compound & space group & case & functional & average outward movement of the atoms coordinating the defect site [Å] & maximum change in position of a host atom [Å] \\
\hline
SrAg$_2$Te$_2$ & P$\bar{3}$m1 & neutral vacant Te site, 45-atom cell & PBEsol & -0.750 & 1.025 \\